## K2PdC2 (P-3m1), (11-20) surface, 5.2 Å film
HSE06@PBE results
CBM depth below vacuum: 0.7 eV